Ta4As5P3 (P1) by MACE-MPA-0 (machine-learned potential) → Hill-averaged shear modulus G_H 80.50 GPa, Young's modulus E in the Hill approximation 205.1 GPa, ω_max(Γ) of the simulation cell 328.2 cm-1, mixing energy relative to TaP2 and TaAs2 in the C2/m structure 9.417 meV/atom, Poisson's ratio (Voigt–Reuss–Hill average) 0.274, aggregate compressional wave velocity V_P 5.208 km/s
AlHfSi (Fdd2) by PET-OMAD-S (machine-learned potential) → cell volume per atom 16.8 Å3/atom
CeAgO (P4/nmm) by PBEsol → mass density 7.787 g/cm³, average distance from each atom to its closest neighbor 2.518 Å, unit-cell parameter a 3.892 Å, length of lattice vector c 7.433 Å, Ce-site bond length averaged over the 4 nearest neighbours 2.291 Å
ScAgSn (Amm2) by HSE06 → formation enthalpy -0.45 eV/atom